Calculated properties

compound; case; functional; remark; result
amorphous Ga-Zn oxide (Ga:Zn = 1:2); "Ga atom (bonded to 4 O; 3.64 Å from the defect) at interstitial H (charge -1; as H on metal; nearest metals Zn at 1.6 Å, Zn at 2.0 Å, Zn at 2.7 Å, Zn at 2.9 Å and Zn at 3.0 Å)"; LAK on r²SCAN geometries; "such values missed their lab check; a learned potential made the glass; usually not the lowest form at this charge; includes a lasting rearrangement of the glass"; quadrupole coupling C_Q of ⁷¹Ga 13.1 MHz
a-Ga-Zn-O (cation ratio Ga:Zn = 5:1); "Ga atom (with a share of the trapped electrons; neighbours O at 1.88, 1.95, 2.03 and 2.09 Å; nearest metal Ga at 2.41 Å; 2.56 Å from the defect) at interstitial H (charge -1; as a hydroxyl; nearest metals Ga at 2.4 Å, Ga at 2.6 Å, Ga at 2.7 Å, Zn at 3.0 Å and Ga at 3.2 Å)"; r2SCAN meta-GGA; "such values missed their lab check; a learned potential made the glass; metals trap two of the electrons"; "quadrupole coupling C_Q of ⁷¹Ga -32.3 MHz; field-gradient asymmetry η 0.17"
a-In-Ga-O (cation ratio In:Ga = 1:5); "Ga atom (bonded to 5 O; 2.92 Å from the defect) at interstitial H (charge -1; as H on metal; nearest metals Ga at 1.6 Å, Ga at 2.3 Å, Ga at 2.4 Å, Ga at 2.9 Å and In at 3.2 Å)"; HSE06 on r²SCAN geometries; "such values missed their lab check; a learned potential made the glass; usually not the lowest form at this charge"; quadrupole coupling C_Q of ⁷¹Ga 16.4 MHz
amorphous InGaZnO4; "Ga atom (with a share of the trapped electrons; neighbours O at 1.83, 1.86 and 1.87 Å; nearest metal In at 2.75 Å; 1.43 Å from the defect) at an O vacancy with one H 4.0 Å away (charge -1; as H on metal; the missing O was bonded to 1 In, 1 Ga and 1 Zn; the metals nearest to the vacant site are Ga at 1.4 Å, In at 1.7 Å, Zn at 2.2 Å, Zn at 3.3 Å and In at 3.5 Å)"; r2SCAN meta-GGA; "such values missed their lab check; a learned potential made the glass; metals trap two of the electrons, and in HSE06 such forms are almost never as stable as charge +1"; "quadrupole coupling C_Q of ⁷¹Ga -11.9 MHz; field-gradient asymmetry η 0.41"
amorphous In-Ga-Zn-O (In:Ga:Zn = 1:4:1); "Ga atom (neighbours O at 1.80, 1.83, 1.88 and 1.96 Å; nearest metal Ga at 3.09 Å; 3.34 Å from the defect) at an O vacancy (charge +2; the missing O was bonded to 3 Ga; nearest metals Ga at 2.4 Å, Ga at 2.8 Å, Ga at 2.9 Å, Ga at 3.2 Å and Ga at 3.3 Å)"; r2SCAN meta-GGA; "such values missed their lab check; a learned potential made the glass; includes a lasting rearrangement of the glass"; "quadrupole coupling C_Q of ⁷¹Ga 28.1 MHz; field-gradient asymmetry η 0.08"
a-In-Ga-O (cation ratio In:Ga = 1:2); "Ga atom (bonded to 4 O; 2.95 Å from the defect) at an O vacancy holding two H (charge +2; as one H on metal and a hydroxyl; the missing O was bonded to 3 Ga; nearest metals Ga at 1.8 Å, Ga at 2.3 Å, Ga at 2.7 Å, Ga at 3.0 Å and Ga at 3.0 Å)"; LAK on r²SCAN geometries; "such values missed their lab check; a learned potential made the glass"; quadrupole coupling C_Q of ⁷¹Ga 22.5 MHz
amorphous In-Ga-Zn oxide (In:Ga:Zn = 3:2:1); "Ga atom (bonded to 5 O; to 4 O without the defect; 3.65 Å from the defect) at interstitial H (charge -1; as a hydroxyl; nearest metals Ga at 2.4 Å, Ga at 2.5 Å, In at 2.6 Å, In at 2.9 Å and Ga at 3.3 Å)"; LAK on r²SCAN geometries; "such values missed their lab check; a learned potential made the glass; metals trap two of the electrons, and in HSE06 such forms are almost never as stable as charge +1"; quadrupole coupling C_Q of ⁷¹Ga -13.1 MHz
a-Ga-Zn-O (cation ratio Ga:Zn = 2:1); "Ga atom (neighbours O at 1.86, 1.90, 1.95 and 2.27 Å; H at 1.55 Å; nearest metal Ga at 2.86 Å; 1.55 Å from the defect) at an O vacancy holding one H (charge +1; as H on metal; the missing O was bonded to 2 Ga and 1 Zn; nearest metals Ga at 1.7 Å, Zn at 3.0 Å, Ga at 3.0 Å, Ga at 3.2 Å and Ga at 3.5 Å)"; LAK on r²SCAN geometries; "such values missed their lab check; a learned potential made the glass; includes a lasting rearrangement of the glass"; "quadrupole coupling C_Q of ⁷¹Ga -28.4 MHz; field-gradient asymmetry η 0.22"
amorphous Ga2O3 (a-Ga2O3); "Ga atom (bonded to 4 O; 3.99 Å from the defect) at an O vacancy holding one H (charge +1; as H on metal; the missing O was bonded to 3 Ga; nearest metals Ga at 1.9 Å, Ga at 2.2 Å, Ga at 2.2 Å, Ga at 3.2 Å and Ga at 3.4 Å)"; r2SCAN meta-GGA; "such values missed their lab check; a learned potential made the glass"; "quadrupole coupling C_Q of ⁷¹Ga 13.1 MHz; field-gradient asymmetry η 0.85"
a-Ga-Zn-O (cation ratio Ga:Zn = 1:1); "Ga atom (bonded to 4 O; 2.20 Å from the defect) at an O vacancy (charge +2; the missing O was bonded to 2 Ga and 1 Zn; nearest metals Ga at 2.0 Å, Ga at 2.1 Å, Zn at 2.1 Å, Ga at 2.2 Å and Ga at 3.2 Å)"; HSE06 on r²SCAN geometries; "such values missed their lab check; a learned potential made the glass; includes a lasting rearrangement of the glass"; quadrupole coupling C_Q of ⁷¹Ga -22.1 MHz
a-In-Ga-O (cation ratio In:Ga = 1:1); "Ga atom (bonded to 6 O; 3.64 Å from the defect) at interstitial H (charge -1; as a hydroxyl; nearest metals In at 2.4 Å, Ga at 2.6 Å, In at 2.8 Å, Ga at 3.1 Å and Ga at 3.3 Å)"; LAK on r²SCAN geometries; "such values missed their lab check; a learned potential made the glass; metals trap two of the electrons, and in HSE06 such forms are almost never as stable as charge +1"; quadrupole coupling C_Q of ⁷¹Ga -23.3 MHz
amorphous In-Ga oxide (In:Ga = 2:1); Ga atom (bonded to 5 O at 1.86 to 2.06 Å), defect-free, quenched sample 3; r²SCAN with semicore states; "such values missed their lab check; a learned potential made the glass"; quadrupole coupling C_Q of ⁷¹Ga 27.8 MHz
amorphous In-Ga-Zn-O (In:Ga:Zn = 2:3:1); "Ga atom (bonded to 4 O; 3.81 Å from the defect) at interstitial H (charge +1; as a hydroxyl; nearest metals Ga at 2.4 Å, In at 2.5 Å, Ga at 2.5 Å, Ga at 2.8 Å and Ga at 3.0 Å)"; r2SCAN meta-GGA; "such values missed their lab check; a learned potential made the glass; includes a lasting rearrangement of the glass"; "quadrupole coupling C_Q of ⁷¹Ga -12.3 MHz; field-gradient asymmetry η 0.18"
amorphous In-Ga-Zn oxide (In:Ga:Zn = 1:3:2); "Ga atom (bonded to 4 O; 3.68 Å from the defect) at interstitial H (charge +1; as a hydroxyl; nearest metals Ga at 2.4 Å, In at 2.6 Å, Ga at 2.7 Å, Zn at 2.9 Å and Ga at 3.2 Å)"; HSE06 on r²SCAN geometries; "such values missed their lab check; a learned potential made the glass"; quadrupole coupling C_Q of ⁷¹Ga 23.0 MHz
amorphous In-Ga-Zn-O (In:Ga:Zn = 1:2:1); "Ga atom (with a share of the trapped electrons; neighbours O at 1.94, 2.01 and 2.07 Å; nearest metal Zn at 2.46 Å; 1.85 Å from the defect) at an O vacancy holding one H (charge -1; as H on metal; the missing O was bonded to 1 In, 1 Ga and 1 Zn; nearest metals Zn at 1.7 Å, Ga at 1.9 Å, In at 2.6 Å, Ga at 3.0 Å and Ga at 3.4 Å)"; LAK on r²SCAN geometries; "such values missed their lab check; a learned potential made the glass; it may ionize in a larger cell; metals trap two of the electrons, and in HSE06 such forms are almost never as stable as charge +1"; "quadrupole coupling C_Q of ⁷¹Ga -30.6 MHz; field-gradient asymmetry η 0.39"
a-In-Ga-O (cation ratio In:Ga = 3:1); Ga atom (bonded to 4 O at 1.82 to 1.88 Å), quenched, defect-free, sample ID 6; r²SCAN with semicore states; "such values missed their lab check; a learned potential made the glass"; quadrupole coupling C_Q of ⁷¹Ga 13.2 MHz